## am-InGaZnO₄, Zn atom (bonded to 4 O; 2.82 Å from the defect) at an O vacancy (charge 0; the missing O was bonded to 1 In, 1 Ga and 1 Zn; nearest metals In at 1.4 Å, Ga at 1.6 Å, Zn at 2.3 Å, Zn at 2.8 Å and Zn at 3.0 Å)
DFT (r2SCAN) results
remark: not checked against measurements; a learned potential made the glass; with the core hole its sign may differ
ΔEB(Zn 1s, initial state) with respect to the pristine-film Zn average: 0.10 eV
initial-state Zn 1s core-level binding energy shift relative to the same atom in the defect-free structure: 0.13 eV